1. Sr₂BiNiO₆ [I4/m]: r2SCAN+U Bi quadrupolar coupling magnitude 193 MHz, highest-frequency Bi NQR line 32.1 MHz, electric field gradient (EFG) Vzz at nickel nuclei -0.74 ×10²¹ V/m², asymmetry parameter of the electric field gradient at Ni 0.00, Ni quadrupolar coupling magnitude 2.90 MHz, highest-frequency Ni NQR line 1.45 MHz
2. Ba2MgO2Cl2 [I4/mmm]: r2SCAN meta-GGA Mg quadrupolar coupling magnitude 19.9 MHz, highest-frequency Mg NQR line 5.98 MHz, electric field gradient (EFG) Vzz at oxygen nuclei -2.34 ×10²¹ V/m², asymmetry parameter of the electric field gradient at O 0.72, O quadrupolar coupling magnitude 1.45 MHz, highest-frequency O NQR line 0.402 MHz